DFT results

Q: What does SCAN give for F3GaK [P-1] (remark: doubtful: it includes the strain energy of another functional's geometry)?
A: The ΔH_f is -2.78 eV atom⁻¹.

Task: estimate the r2SCAN+rVV10 result for Al3AsInSb3 [R3m].
Answer: ΔH_f -0.28 eV atom⁻¹

Task: estimate the PET-OMAD-S (machine-learned potential) result for AlCa2Si [Cmcm].
Answer: ΔH_f -0.39 eV atom⁻¹

Task: estimate the DFT (r2SCAN) result for Cu4HfIn2Ti [P4/mmm].
Answer: ΔH_f -0.18 eV atom⁻¹

Task: estimate the r2SCAN+SOC result for Pb3Se6Sn2 [C2].
Answer: ΔH_f -0.46 eV atom⁻¹

Task: estimate the MACE-MPA-0 (machine-learned potential) result for Bi3CuO6 [P2/m].
Answer: ΔH_f -1.20 eV atom⁻¹

Q: What does AM05 give for half-Heusler AlLiSn?
A: The ΔH_f is -0.14 eV atom⁻¹.

Q: What does hybrid DFT (HSE06) give for Sc4GaPS2 [P2/m]?
A: The ΔH_f is -1.59 eV atom⁻¹.

Q: What does DFT (PBEsol) give for AlCoHfRu [F-43m]?
A: The ΔH_f is -0.67 eV atom⁻¹.

Task: estimate the hybrid DFT (HSE06) result for AlAuPt2 [P4/mmm].
Answer: ΔH_f -0.68 eV atom⁻¹

Task: estimate the DFT (r2SCAN) result for Ga2In3N6Sc [P3m1].
Answer: ΔH_f -0.51 eV atom⁻¹

Task: estimate the hybrid DFT (HSE06) result for SrW2Si2C [P4/mmm].
Answer: ΔH_f -0.20 eV atom⁻¹